isolated S⁰–Ge⁰ atom pair, ΔE = E_pair − ΣE_atom, lowest electronic state identified by scalar-relativistic r2SCAN (remark: not checked against measurements) → pair interaction energy at an interatomic distance of 0.2 Å 9647.4 eV, pair interaction energy at an interatomic distance of 0.25 Å 5992.5 eV, pair interaction energy at an interatomic distance of 0.3 Å 3869.2 eV, pair interaction energy at an interatomic distance of 0.35 Å 2613.4 eV, pair interaction energy at an interatomic distance of 0.4 Å 1843.9 eV, pair interaction energy at an interatomic distance of 0.45 Å 1350.8 eV
diamond cubic Si (space group Fd-3m), I on Si's site, charge +1, no free-carrier scattering, 1e20 defects/cm³, 300 K, relaxation-time approximation by HSE06 (partly with r2SCAN force constants) + T-matrix and Boltzmann transport (remark: the same calculation in r2SCAN missed its lab check on dopants that give free carriers; rough, as its electronic state depends on the k-points) → phonon frequency at 50% cumulative lattice thermal conductivity 1.5 THz, phonon mean free path ℓ at which the normalised accumulated κ is 50% 540 nm
the reaction CH3NH2* → CH3NH* + H* on Cu(111) by harmonic transition-state theory on optB88-vdW//rev-vdW-DF2 (remark: the same calculation in rev-vdW-DF2 missed its lab check on barriers) → lg(k_fwd/s⁻¹) at 200 °C -2.4, lg(k_fwd/s⁻¹) at 300 °C 0.3, lg(k_fwd/s⁻¹) at 400 °C 2.2, log10 of the backward rate constant in site⁻¹ s⁻¹ at 300 °C and unit coverages 5.2, log10 γ at 300 °C, γ = reaction probability per gas-surface collision -9.1
the gas-phase reaction ZrCl3(dmae) → ZrCl3 + dmae, dmae: 2-dimethylaminoethoxo by a collision-limit estimate on r2SCAN-D4//PBE0-D3(BJ) (remark: not checked against measurements) → upper-bound log10 k(p→∞) at 200 °C, with k in s⁻¹ -34.8, upper-bound log10 k(p→∞) at 300 °C, with k in s⁻¹ -25.1, upper-bound log10 k(p→∞) at 400 °C, with k in s⁻¹ -18.4
gaseous FeCl(CO)2⁻, triplet, anion of: dicarbonylchloroiron by ωB97X-D3(BJ) → distance between Fe and Cl 2.252 Å, center–ligand internuclear distance R(Fe–C) 1.807 Å, θ(C–Fe–C) 94 °, carbon–iron–chlorine angle 133 °
amorphous SiO2 with 4.1 OH per nm², N atom (in a molecule with no bond to the surface; bonded to 2 H and N; accepting 2 H bonds from O; one of 2 alike) of intact adsorbed N2H4, coverage 0.69 per nm² by r2SCAN+rVV10 (remark: one small patch, and a learned potential made the glass; the surface is metastable, as it has a lower form) → d_min(N–H) 1.01 Å, longest N–H bond 1.02 Å, r(N-N) 1.43 Å, smallest hydrogen–acceptor separation in hydrogen bonds donated to this atom by oxygen 1.76 Å, height above the topmost non-hydrogen atom of the adsorbate-free surface 0.5 Å
cyclo[C(CC)CCHCCHCH](ads) on Ru(10-11) by rev-vdW-DF2 → d_min(C–Ru), adsorbate C to surface Ru 2.03 Å, maximum C-C bond length within the adsorbate 1.49 Å
amorphous In-Ga-Zn-O (In:Ga:Zn = 4:2:3), O atom (bonded to 2 In and 1 Zn at 1.99 to 2.04 Å), undefected host, quenched structure no. 2 by r2SCAN (remark: such values missed their lab check; a learned potential made the glass) → ¹⁷O quadrupole coupling constant (C_Q) 5.99 MHz, ηQ 0.11